Calculated properties

Q: What does HSE06 give for Al3Ru4Ti (No. 139)?
A: The elastic stiffness c33 is 410.9 GPa, the elastic stiffness c44 is 109.1 GPa, the VRH Poisson's ratio is 0.279, the polycrystalline longitudinal sound velocity is 6.864 km s⁻¹, the polycrystalline transverse sound velocity is 3.800 km s⁻¹ and the Debye temperature from elastic constants is 530.6 K.

Task: estimate the HISS result for GeSc2Zn3 (No. 166).
Answer: elastic stiffness c33 84.81 GPa, elastic stiffness c44 66.98 GPa, VRH Poisson's ratio 0.258, polycrystalline longitudinal sound velocity 5.067 km s⁻¹, polycrystalline transverse sound velocity 2.895 km s⁻¹ and Debye temperature from elastic constants 372.4 K

Q: What does HSE06 give for Cu2Pt3 (No. 164)?
A: The elastic stiffness c33 is 289.9 GPa, the elastic stiffness c44 is 42.48 GPa, the VRH Poisson's ratio is 0.347, the polycrystalline longitudinal sound velocity is 4.309 km s⁻¹, the polycrystalline transverse sound velocity is 2.083 km s⁻¹ and the Debye temperature from elastic constants is 288.9 K.

Task: estimate the PBEsol result for AgCd2BO4 (I-42m).
Answer: elastic stiffness c33 146.3 GPa, elastic stiffness c44 33.06 GPa, VRH Poisson's ratio 0.416, polycrystalline longitudinal sound velocity 4.950 km s⁻¹, polycrystalline transverse sound velocity 1.877 km s⁻¹ and Debye temperature from elastic constants 274.5 K

Task: estimate the HSE06 result for Ge2PdTa (No. 129).
Answer: elastic stiffness c33 249.7 GPa, elastic stiffness c44 89.64 GPa, VRH Poisson's ratio 0.303, polycrystalline longitudinal sound velocity 4.891 km s⁻¹, polycrystalline transverse sound velocity 2.601 km s⁻¹ and Debye temperature from elastic constants 343.7 K

Q: What does PBEsol give for Bi2Se6Sn3 (No. 162)?
A: The elastic stiffness c33 is 82.07 GPa, the elastic stiffness c44 is 26.63 GPa, the maximum zone-centre phonon frequency ω_max of the modelled cell is 153.1 cm⁻¹, the VRH Poisson's ratio is 0.299, the polycrystalline longitudinal sound velocity is 3.154 km s⁻¹ and the polycrystalline transverse sound velocity is 1.688 km s⁻¹.

Task: estimate the LDA result for In3PSb2 (No. 156).
Answer: elastic stiffness c33 97.55 GPa, elastic stiffness c44 21.71 GPa, VRH Poisson's ratio 0.299, hardness (Vickers, empirical estimate) 3.639 GPa, polycrystalline longitudinal sound velocity 3.881 km s⁻¹ and polycrystalline transverse sound velocity 2.078 km s⁻¹

Task: estimate the HSE06 result for AlBaMg (No. 139).
Answer: elastic stiffness c33 31.37 GPa, elastic stiffness c44 13.13 GPa, VRH Poisson's ratio 0.245, polycrystalline longitudinal sound velocity 3.750 km s⁻¹, polycrystalline transverse sound velocity 2.180 km s⁻¹ and Debye temperature from elastic constants 226.5 K

Q: What does PBEsol give for Ca2S3Y (No. 164)?
A: The elastic stiffness c33 is 122.9 GPa, the elastic stiffness c44 is 62.67 GPa, the VRH Poisson's ratio is 0.228, the polycrystalline longitudinal sound velocity is 6.378 km s⁻¹, the polycrystalline transverse sound velocity is 3.787 km s⁻¹ and the Debye temperature from elastic constants is 449.4 K.

Q: What does PBEsol give for ClNaSeSr (No. 160)?
A: The elastic stiffness c33 is 28.61 GPa, the elastic stiffness c44 is 7.98 GPa, the VRH Poisson's ratio is 0.300, the polycrystalline longitudinal sound velocity is 3.364 km s⁻¹, the polycrystalline transverse sound velocity is 1.799 km s⁻¹ and the Debye temperature from elastic constants is 198.3 K.

Q: What does PBEsol give for Cs5P2Rb (No. 156)?
A: The elastic stiffness c33 is 30.62 GPa, the elastic stiffness c44 is 3.46 GPa and the VRH Poisson's ratio is 0.396.

Task: estimate the HSE06 result for InPd5 (No. 155).
Answer: elastic stiffness c33 254.4 GPa, elastic stiffness c44 35.71 GPa, VRH Poisson's ratio 0.377, polycrystalline longitudinal sound velocity 4.347 km s⁻¹, polycrystalline transverse sound velocity 1.934 km s⁻¹ and Debye temperature from elastic constants 259.7 K

Task: estimate the PBEsol result for CaCu2Ga2Sc (No. 164).
Answer: elastic stiffness c33 105.1 GPa, elastic stiffness c44 32.74 GPa, ħω_p (directional average) 4.505 eV, ωp (basal plane) 4.724 eV, c-axis Drude plasma frequency 4.034 eV and orientation-averaged ρλ product 14.89 10⁻¹⁶ Ω m²

Task: estimate the HSE06+D3(BJ) result for S2Se2TaW (No. 187).
Answer: elastic stiffness c33 92.93 GPa, elastic stiffness c44 22.37 GPa and VRH Poisson's ratio 0.233

Task: estimate the PBEsol result for CHf2N2Zr (No. 139).
Answer: elastic stiffness c33 558.6 GPa, elastic stiffness c44 159.0 GPa, ħω_p (directional average) 6.530 eV, ωp (basal plane) 7.285 eV, c-axis Drude plasma frequency 4.667 eV and orientation-averaged ρλ product 10.50 10⁻¹⁶ Ω m²

Task: estimate the PBEsol result for MgN3O6Rb (No. 146).
Answer: elastic stiffness c33 61.44 GPa, elastic stiffness c44 16.08 GPa, VRH Poisson's ratio 0.302, polycrystalline longitudinal sound velocity 4.236 km s⁻¹, polycrystalline transverse sound velocity 2.255 km s⁻¹ and Debye temperature from elastic constants 322.4 K

Q: What does PBEsol give for La2NaO6Ta (No. 146)?
A: The elastic stiffness c33 is 73.54 GPa, the elastic stiffness c44 is 45.57 GPa, the VRH Poisson's ratio is 0.229, the polycrystalline longitudinal sound velocity is 4.384 km s⁻¹, the polycrystalline transverse sound velocity is 2.599 km s⁻¹ and the Debye temperature from elastic constants is 355.3 K.

Q: What does PBEsol give for B2La2N2NiPt (No. 115)?
A: The elastic stiffness c33 is 301.5 GPa, the elastic stiffness c44 is 74.57 GPa, the VRH Poisson's ratio is 0.303, the polycrystalline longitudinal sound velocity is 5.585 km s⁻¹, the polycrystalline transverse sound velocity is 2.968 km s⁻¹ and the Debye temperature from elastic constants is 415.9 K.

Task: estimate the PBEsol result for Cd2Hg3S8Zn3 (No. 156).
Answer: elastic stiffness c33 120.6 GPa, elastic stiffness c44 17.83 GPa, VRH Poisson's ratio 0.357, polycrystalline longitudinal sound velocity 3.969 km s⁻¹, polycrystalline transverse sound velocity 1.872 km s⁻¹ and Debye temperature from elastic constants 221.3 K

Task: estimate the PBEsol result for AlAsC2Hf4 (No. 187).
Answer: elastic stiffness c33 272.4 GPa, elastic stiffness c44 122.6 GPa, VRH Poisson's ratio 0.235, polycrystalline longitudinal sound velocity 5.131 km s⁻¹, polycrystalline transverse sound velocity 3.021 km s⁻¹ and Debye temperature from elastic constants 396.6 K

Q: What does PBEsol give for PbSi7C8 (P-4m2)?
A: The elastic stiffness c33 is 343.1 GPa, the elastic stiffness c44 is 187.6 GPa, the VRH Poisson's ratio is 0.195, the polycrystalline longitudinal sound velocity is 9.388 km s⁻¹, the polycrystalline transverse sound velocity is 5.780 km s⁻¹ and the Debye temperature from elastic constants is 850.3 K.

Q: What does HSE06 give for N5Nb4Ta (No. 187)?
A: The elastic stiffness c33 is 887.0 GPa, the elastic stiffness c44 is 250.3 GPa, the VRH Poisson's ratio is 0.210, the polycrystalline longitudinal sound velocity is 8.494 km s⁻¹, the polycrystalline transverse sound velocity is 5.149 km s⁻¹ and the Debye temperature from elastic constants is 769.7 K.

Q: What does HSE06 give for GePTl (No. 156)?
A: The elastic stiffness c33 is 133.8 GPa, the elastic stiffness c44 is 32.25 GPa, the VRH Poisson's ratio is 0.246, the polycrystalline longitudinal sound velocity is 4.039 km s⁻¹, the polycrystalline transverse sound velocity is 2.346 km s⁻¹ and the Debye temperature from elastic constants is 262.0 K.

Q: What does PBEsol give for B4TaY (No. 191)?
A: The elastic stiffness c33 is 427.4 GPa, the elastic stiffness c44 is 241.2 GPa, the ħω_p (directional average) is 4.540 eV, the ωp (basal plane) is 4.946 eV, the c-axis Drude plasma frequency is 3.593 eV and the orientation-averaged ρλ product is 18.61 10⁻¹⁶ Ω m².

Q: What does rVV10 give for HfW3Se7Te (P3m1)?
A: The elastic stiffness c33 is 55.53 GPa, the elastic stiffness c44 is 11.00 GPa and the VRH Poisson's ratio is 0.265.

Task: estimate the PBEsol result for Nb2Pt (No. 140).
Answer: elastic stiffness c33 454.5 GPa, elastic stiffness c44 96.48 GPa, VRH Poisson's ratio 0.326, polycrystalline longitudinal sound velocity 5.348 km s⁻¹, polycrystalline transverse sound velocity 2.719 km s⁻¹ and Debye temperature from elastic constants 350.5 K

Task: estimate the PBEsol result for BInLi2S4 (No. 82).
Answer: elastic stiffness c33 69.05 GPa, elastic stiffness c44 35.38 GPa, VRH Poisson's ratio 0.303, polycrystalline longitudinal sound velocity 5.237 km s⁻¹, polycrystalline transverse sound velocity 2.784 km s⁻¹ and Debye temperature from elastic constants 350.4 K

Q: What does PBEsol give for AgCd2GaSe4 (No. 82)?
A: The elastic stiffness c33 is 70.14 GPa, the elastic stiffness c44 is 23.54 GPa, the VRH Poisson's ratio is 0.362, the polycrystalline longitudinal sound velocity is 3.714 km s⁻¹, the polycrystalline transverse sound velocity is 1.726 km s⁻¹ and the Debye temperature from elastic constants is 194.8 K.

Task: estimate the HSE06 result for CSc2SiTi (No. 123).
Answer: elastic stiffness c33 329.2 GPa, elastic stiffness c44 90.30 GPa, VRH Poisson's ratio 0.202, polycrystalline longitudinal sound velocity 8.451 km s⁻¹, polycrystalline transverse sound velocity 5.163 km s⁻¹ and Debye temperature from elastic constants 674.9 K

Q: What does vdW-DF-C09 give for LiLa2AuO2Se2 (P-4m2)?
A: The elastic stiffness c33 is 83.59 GPa, the elastic stiffness c44 is 19.29 GPa, the VRH Poisson's ratio is 0.326, the polycrystalline longitudinal sound velocity is 3.946 km s⁻¹, the polycrystalline transverse sound velocity is 2.005 km s⁻¹ and the Debye temperature from elastic constants is 250.8 K.

Task: estimate the PBEsol result for As2Au2CaLa (No. 164).
Answer: elastic stiffness c33 77.06 GPa, elastic stiffness c44 28.87 GPa, VRH Poisson's ratio 0.317, polycrystalline longitudinal sound velocity 3.643 km s⁻¹, polycrystalline transverse sound velocity 1.887 km s⁻¹ and Debye temperature from elastic constants 222.6 K

Q: What does PBEsol give for As5Ga4In (No. 82)?
A: The elastic stiffness c33 is 102.5 GPa, the elastic stiffness c44 is 49.93 GPa, the VRH Poisson's ratio is 0.254, the hardness (Vickers, empirical estimate) is 5.883 GPa, the polycrystalline longitudinal sound velocity is 4.679 km s⁻¹ and the polycrystalline transverse sound velocity is 2.688 km s⁻¹.